First-principles data

When pyrite-type ruthenium dioxide is calculated with DFT-r2SCAN, the Ru 4d electron count per atom (filled states) is 6.0, the band center ε_4d − E_F of occupied Ru states is -3.09 eV, the O 2p electron count per atom (filled states) is 4.8 and the band center ε_2p − E_F of occupied O states is -4.90 eV.